Simulation summary

Calculations on an O atom (neighbours Ga at 1.78 Å (which has 4 O), In at 2.15 Å (6 O), In at 2.15 Å (5 O); 3.81 Å from the defect) at interstitial H (charge -1; as H on metal; nearest metals In at 1.8 Å, In at 1.9 Å, Ga at 3.1 Å, In at 3.2 Å and In at 3.4 Å) in amorphous In-Ga oxide (In:Ga = 3:1) with LAK on r2SCAN geometries (remark: such values missed their lab check; a learned potential made the glass; usually not the lowest form at this charge; includes a lasting rearrangement of the glass) yield a C_Q (e²qQ/h) of ¹⁷O of 4.04 MHz and an electric field gradient asymmetry parameter of 0.71. With HSE06 on r2SCAN geometries, we obtain for an O atom (bonded to 3 Ga at 1.83 to 1.96 Å) in amorphous Ga$_2$O$_3$ (a-Ga$_2$O$_3$) (defect-free, quenched sample 1) (remark: such values missed their lab check; a learned potential made the glass) a C_Q (e²qQ/h) of ¹⁷O of 5.91 MHz. Calculations on an O atom (bonded to 3 In and 1 Zn; 3.26 Å from the defect) at an O vacancy (charge 0; the missing O was bonded to 2 Ga and 3 Zn; nearest metals Zn at 1.7 Å, Ga at 1.7 Å, Ga at 2.3 Å, Zn at 2.4 Å and Zn at 2.5 Å) in amorphous InGaZnO4 of low density (5.53 g/cm³) with r²SCAN (remark: such values missed their lab check; a learned potential made the glass; the sign means little, as η is near 1) yield a C_Q (e²qQ/h) of ¹⁷O of 0.88 MHz and an electric field gradient asymmetry parameter of 0.99. Calculations on an O atom (bonded to 3 In and 1 Zn at 1.98 to 2.28 Å) in amorphous In-Ga-Zn-O (In:Ga:Zn = 3:1:2) (defect-free, quenched sample 6) with LAK on r2SCAN geometries (remark: such values missed their lab check; a learned potential made the glass) yield a C_Q (e²qQ/h) of ¹⁷O of 2.27 MHz. Calculations on an O atom (bonded to 3 In and 1 Zn; 2.99 Å from the defect) at interstitial H (charge -1; as a hydroxyl; nearest metals Zn at 2.5 Å, In at 2.5 Å, In at 2.5 Å, In at 2.7 Å and Zn at 2.9 Å) in amorphous In-Ga-Zn-O (In:Ga:Zn = 4:2:3) with HSE06 on r2SCAN geometries (remark: such values missed their lab check; a learned potential made the glass; it may ionize in a larger cell; metals trap two of the electrons, and in HSE06 such forms are almost never as stable as charge +1; the sign means little, as η is near 1) yield a C_Q (e²qQ/h) of ¹⁷O of -2.38 MHz. Calculations on an O atom (bonded to 3 In and 1 Ga; 2.75 Å from the defect) at an O vacancy holding two H (charge +2; as one H on metal and a hydroxyl; the missing O was bonded to 2 In, 1 Ga and 1 Zn; nearest metals In at 2.1 Å, Zn at 2.2 Å, In at 2.2 Å, Ga at 2.4 Å and Ga at 3.7 Å) in amorphous In-Ga-Zn-O (In:Ga:Zn = 10:1:1) with r²SCAN (remark: such values missed their lab check; a learned potential made the glass; the sign means little, as η is near 1) yield a C_Q (e²qQ/h) of ¹⁷O of -2.68 MHz and an electric field gradient asymmetry parameter of 0.95. With LAK on r2SCAN geometries, we obtain for an O atom (bonded to 2 Ga and 1 Zn; 3.53 Å from the defect) at an O vacancy (charge 0; the missing O was bonded to 2 Ga and 1 Zn; nearest metals Ga at 1.5 Å, Ga at 1.8 Å, Ga at 3.2 Å, Zn at 3.3 Å and Zn at 3.4 Å) in amorphous In-Ga-Zn-O (In:Ga:Zn = 1:1:2) (remark: such values missed their lab check; a learned potential made the glass; includes a lasting rearrangement of the glass) a C_Q (e²qQ/h) of ¹⁷O of 6.17 MHz. Calculations on an O atom (bonded to 1 In and 2 Zn; to 2 In and 2 Zn without the defect; 3.45 Å from the defect) at an O vacancy (charge +2; the missing O was bonded to 4 In; nearest metals In at 2.3 Å, In at 2.3 Å, In at 2.3 Å, In at 2.5 Å and In at 3.3 Å) in In-Zn-O in the amorphous phase (In:Zn at. ratio 1:1) with HSE06 on r2SCAN geometries (remark: such values missed their lab check; a learned potential made the glass; the structure isn't a minimum in HSE06; includes a lasting rearrangement of the glass) yield a C_Q (e²qQ/h) of ¹⁷O of 4.15 MHz. With LAK on r2SCAN geometries, we obtain for an O atom (bonded to 2 In and 1 Ga; 2.51 Å from the defect) at interstitial H (charge -1; as H on metal; nearest metals In at 1.9 Å, In at 2.0 Å, Ga at 2.8 Å, Ga at 3.0 Å and In at 3.3 Å) in amorphous In-Ga-Zn-O (In:Ga:Zn = 2:2:1) (remark: such values missed their lab check; a learned potential made the glass; usually not the lowest form at this charge) a C_Q (e²qQ/h) of ¹⁷O of 4.95 MHz. With HSE06 on r2SCAN geometries, we obtain for an O atom (bonded to 2 Ga and 1 Zn; 3.12 Å from the defect) at an O vacancy (charge +2; the missing O was bonded to 3 Ga; nearest metals Ga at 2.0 Å, Ga at 2.1 Å, Ga at 2.2 Å, Zn at 2.7 Å and Zn at 3.1 Å) in amorphous In-Ga-Zn-O (In:Ga:Zn = 1:2:1) (remark: such values missed their lab check; a learned potential made the glass) a C_Q (e²qQ/h) of ¹⁷O of 5.55 MHz. Calculations on an O atom (neighbours Ga at 1.86 Å (which has 4 O), Zn at 2.07 Å (4 O), Zn at 2.09 Å (4 O), In at 2.19 Å (5 O); 2.15 Å from the defect) at an O vacancy (charge 0; the missing O was bonded to 1 In, 1 Ga and 1 Zn; nearest metals In at 1.9 Å, Zn at 2.0 Å, Ga at 2.0 Å, Zn at 3.2 Å and Zn at 3.3 Å) in amorphous In-Ga-Zn-O (In:Ga:Zn = 1:1:4) with HSE06 on r2SCAN geometries (remark: such values missed their lab check; a learned potential made the glass; it may ionize in a larger cell) yield a C_Q (e²qQ/h) of ¹⁷O of -3.27 MHz and an electric field gradient asymmetry parameter of 0.54. With r²SCAN, we obtain for an O atom (bonded to 2 Ga and 1 Zn at 1.83 to 1.95 Å) in Ga-Zn-O in the amorphous phase (Ga:Zn at. ratio 2:1) (defect-free, quenched sample 2) (remark: such values missed their lab check; a learned potential made the glass) a C_Q (e²qQ/h) of ¹⁷O of 4.76 MHz and an electric field gradient asymmetry parameter of 0.30. Calculations on an O atom (bonded to 2 In and 2 Ga; 3.08 Å from the defect) at an O vacancy holding one H (charge +1; as H on metal; the missing O was bonded to 2 In and 1 Ga; nearest metals Ga at 1.9 Å, In at 2.2 Å, In at 2.4 Å, Ga at 3.0 Å and Ga at 3.4 Å) in amorphous In-Ga oxide (In:Ga = 1:2) with r²SCAN (remark: such values missed their lab check; a learned potential made the glass) yield a C_Q (e²qQ/h) of ¹⁷O of -2.21 MHz and an electric field gradient asymmetry parameter of 0.14. Calculations on an O atom (bonded to 1 Ga and 2 Zn at 1.84 to 1.97 Å) in amorphous Ga-Zn oxide (Ga:Zn = 1:2) (defect-free, quenched sample 1) with LAK on r2SCAN geometries (remark: such values missed their lab check; a learned potential made the glass) yield a C_Q (e²qQ/h) of ¹⁷O of 3.81 MHz. Calculations on an O atom (bonded to 1 In and 2 Ga; 3.88 Å from the defect) at interstitial H (charge +1; as a hydroxyl; nearest metals Ga at 2.4 Å, In at 2.7 Å, Ga at 3.0 Å, Ga at 3.0 Å and In at 3.1 Å) in In-Ga-O in the amorphous phase (In:Ga at. ratio 1:1) with HSE06 on r2SCAN geometries (remark: such values missed their lab check; a learned potential made the glass) yield a C_Q (e²qQ/h) of ¹⁷O of 5.27 MHz. With r²SCAN, we obtain for an O atom (neighbours Ga at 1.84 Å (which has 4 O), Ga at 1.92 Å (3 O), In at 2.14 Å (5 O); 3.29 Å from the defect) at an O vacancy holding one H (charge -1; as H on metal; the missing O was bonded to 3 Ga; nearest metals Ga at 1.6 Å, Ga at 1.8 Å, Ga at 2.1 Å, Ga at 3.4 Å and Ga at 3.6 Å) in amorphous In-Ga-Zn-O (In:Ga:Zn = 1:3:2) (remark: such values missed their lab check; a learned potential made the glass; metals trap two of the electrons, and in HSE06 such forms are almost never as stable as charge +1) a C_Q (e²qQ/h) of ¹⁷O of 3.89 MHz and an electric field gradient asymmetry parameter of 0.45.